Simulation summary

TiCu2Ag2Al in Amm2 / OFR2 (remark: doubtful: it includes the strain energy of another functional's geometry) / ΔE_mix vs. Cmmm TiCu4Al and Cmmm TiAg4Al 36.28 meV per atom